Calculated properties

formula & case & method & remark & ΔE, separated reactants → adsorbed products [eV] \\
\hline
amorphous TiO2 with 4.1 OH per nm² after the reaction O-H* + Ru(C6H6)(chd) → O-Ru(C6H6)(chd·H)* & reaction Ru(C6H6)(chd·H)* + H2 → RuH(C6H6)(chd·H)* + H* (with that H on an atom that held the fragment), cell footprint 1.46 nm² & optB88-vdW//r2SCAN+rVV10 & not checked against measurements; a product has no bond to the surface, and might desorb; one patch of a glass that a learned potential made; other bonds change too & 0.12 \\